| Crystal | Symmetry | System | Theory | Remark | Result |
|---|---|---|---|---|---|
| monoclinic Sb₄Bi₃Br₃ | C2/m | under 4 GPa | DFT-PBE | - | unit cell dimension a 22.45 Å; unit cell dimension b 3.924 Å; length of lattice vector c 6.905 Å; ρ_calc 7.464 g/cc; mean nearest-neighbour (NN) spacing 3.024 Å; shortest Bi nearest-neighbour distance 3.022 Å |
| PbO | - | sheet, uniaxial ε = +1% along the shortest lattice translation | SevenNet-0+D3(BJ) (machine-learned potential) | without LO-TO splitting | highest phonon wavenumber at q = 0 (without LO–TO splitting) 457 1/cm |
| rhombohedral PtO₈ICl | R3 | - | rVV10 | without LO-TO splitting | highest phonon wavenumber at q = 0 (without LO–TO splitting) 1133 1/cm |
| cubic Sm₆Ni₁₆P₇ | Fm3̄m | - | DFT-PBE | - | formation energy per atom -0.64 eV/atom |
| PbTiO3 | P4mm | +1.2% biaxial strain in the (001) plane | DFT (LDA) | - | lattice strain Δd/d0 of the (001) planes -1.757 % |
| SnGe3O8 | C2/m | - | DFT-PBEsol | - | conduction-band effective mass 0.21 m_e |
| Hf5SiN8 | F-43m | - | r²SCAN+rVV10 | - | conduction-band effective mass 0.42 m_e |
| tetragonal WPt | P4/nmm | - | DFT-PBEsol | - | density of states at the Fermi level 0.521 states/eV per atom; mean Fermi velocity ⟨vF⟩ 5.839 10⁵ m/s; Hill-averaged shear modulus GH 107.5 GPa; Hill Young's modulus EH 288.7 GPa; Poisson's ratio (Voigt–Reuss–Hill average) 0.343; polycrystalline P-wave velocity 4.677 km s⁻¹ |
| rhombohedral Sb₂S₃ | R3̄m | -0.5% isotropic strain within the (0001) plane | PBE+D3 | doubtful: it includes the strain energy of another functional's geometry | strain-induced change in total energy 2.184 meV per atom |
| cubic Li₂PdIn | F4̄3m | - | DFT-PBE | - | formation energy per atom -0.49 eV/atom |
| tetragonal PbSn₄S₅ | I4/mmm | -1.5% isotropic strain within the (001) plane | DFT-r2SCAN | - | mean atomic volume 24.2 Å^3/atom |
| orthorhombic Al₃PAs₂ | Imm2 | - | GFN1-xTB (tight binding) | - | bulk modulus B0 68 GPa |